Computed values

Within LDA, Au3Zn (Pm-3m) is found to have a bulk modulus of 178 GPa.
cubic scandium arsenide (ScAs) (Fm3̄m, #225) (at the lattice parameters of YAs) was studied in PBE, where its bulk modulus equals 38 GPa.
Within PET-OMat-S (machine-learned potential), PtNiRu2 (C2/m) is found to have a bulk modulus of 261 GPa.
monoclinic ordered Sn₀.₂₅Si₀.₇₅O₂ (C2, #5) was studied in PBE, where its bulk modulus equals 11 GPa.